Mn₂FeGa in No. 123 | r2SCAN meta-GGA (remark: doubtful: it relaxed to a cell whose proportions differ from the given one's by over 8%) | density of electronic states g(E) within roughly 0.4 eV on either side of the Fermi level 0.602 states/eV per atom | DOS spin polarization near E_F -55.76 % | maximum local spin moment 3.474 μB
chalcopyrite zinc germanium arsenide | GGA-PBEsol | C44 52.07 GPa | ν (Hill average) 0.256 | v_L (polycrystal) 4.779 km/s | polycrystalline transverse sound velocity 2.739 km/s | Debye temperature (elastic) 321.1 K; vs experiment: transverse speed of sound = 2.73 km/s, Debye temperature = 263 K (from elastic constants)
Ca2LaAlN in P2/m | r2SCAN meta-GGA | density of electronic states g(E) within roughly 0.4 eV on either side of the Fermi level 0.741 states/eV per atom
MgLa₂Ga₂, slab model of the (100) surface, about 8 Å thick (on the ordered crystal's own axes), with Si for the outermost Ga | GGA-PBEsol | density of electronic states g(E) within roughly 0.2 eV on either side of the Fermi level 0.806 states/eV per atom
CaTi₂O₄ in No. 63, Y_Ca, 1 in 6 | GGA-PBEsol | substitution energy E_sub -0.02 eV
Ca₅Ir₃O₁₂ in No. 189, C_O (4-fold site), 1 in 24 | GGA-PBEsol | density of electronic states g(E) within roughly 0.4 eV on either side of the Fermi level 0.450 states/eV per atom
La₂PtAs₂ in No. 194 | GGA-PBEsol | volume 24.6 Å³ per atom
tetragonal yttrium niobate in No. 88, Sb_Y, 1 in 8 | HSE06 hybrid DFT | lattice parameter a 5.193 Å | lattice parameter c 10.99 Å | relative change in volume per atom 0.345 %
Co2AgAl3 in P4/mmm | HSE06 hybrid DFT | density of electronic states g(E) within roughly 0.2 eV on either side of the Fermi level 0.320 states/eV per atom
TaW₂SnS₈ in No. 156, neutral Vac_W (site 1 of 2), 36-atom cell | mBEEF | density of electronic states g(E) within roughly 0.4 eV on either side of the Fermi level 0.227 states/eV per atom
CdSnS₂ in No. 186 | GGA-PBEsol | lowest zone-centre optic mode frequency (negative when imaginary) 23.49 cm⁻¹
Ti₃AuC in No. 221, Mg_Ti, 1 in 21 | r²SCAN+SOC | density of electronic states g(E) within roughly 0.4 eV on either side of the Fermi level 0.541 states/eV per atom
ordered Cd₀.₂₅Zn₀.₇₅Se₀.₅Te₀.₅ in No. 38, As_Te (next to 2 Cd and 2 Zn), 1 in 8 | GGA-PBEsol | calculated widest band gap in the vicinity of the Fermi level 0.429 eV | calculated gap between the highest occupied and lowest unoccupied levels 0.000 eV
Ni3InC in R-3m | r²SCAN+SOC | density of electronic states g(E) within roughly 0.4 eV on either side of the Fermi level 0.475 states/eV per atom
CaAgAsO₄ in No. 82, K_Ca, 1 in 4 | TPSS | total spin magnetic moment of the cell 1 μB | maximum local spin moment 0.418 μB
ordered Ga₀.₅Al₀.₅As₀.₂₅Sb₀.₇₅ in No. 8, neutral Ga_Sb (site 6 of 6), 48-atom cell, from the pure elements | GGA-PBEsol (remark: doubtful: it relaxed to a cell whose proportions differ from the given one's by over 8%) | formation energy 1.76 eV
ordered Cs₀.₅K₀.₅ZnSb₀.₇₅P₀.₂₅ in No. 8 | r2SCAN meta-GGA | m_e* 0.09 m0
ScAl₂GaO₆ in No. 146 | GGA-PBEsol | C33 342.6 GPa | C44 102.4 GPa | highest zone-center phonon frequency of the computed cell 685.1 cm⁻¹ | ν (Hill average) 0.289 | v_L (polycrystal) 8.841 km/s | polycrystalline transverse sound velocity 4.813 km/s
CsY₂F₇ in No. 65, O_F (site 2 of 3), 1 in 21 | GGA-PBEsol | total spin magnetic moment of the cell 1 μB | maximum local spin moment 0.866 μB
CdMgZnO₃ in No. 36 | MACE-MPA-0 (machine-learned potential) | Hill shear modulus 30.64 GPa | E_VRH 83.67 GPa | highest zone-center phonon frequency of the computed cell 551.4 cm⁻¹ | mixing energy relative to CdZn₂O₃ and CdMg₂O₃ in the P21 structure -10.13 meV atom⁻¹ | ν (Hill average) 0.365 | v_L (polycrystal) 5.326 km/s
CoCrP₂ in No. 26 | PBEsol+DMFT | largest paramagnetic-state d-shell local moment at long times 0.776 μB | maximum short-time (τ = 0) d-shell moment 2.073 μB | quasiparticle mass enhancement 1.710
B11 TiAg(101) slab in No. 129, 13.5 Å film | HSE06 hybrid DFT (remark: doubtful: it includes the strain energy of another functional's geometry) | γ_surf 1.84 J/m²
ordered Mg₀.₇₅Hg₀.₂₅S in No. 65, neutral Vac_Hg, 32-atom cell, from the pure elements | r²SCAN+D3(BJ) | formation energy 2.08 eV
Pt₆Ga₈Si in No. 148 | r2SCAN meta-GGA | lattice parameter a 7.298 Å | lattice parameter c 15.86 Å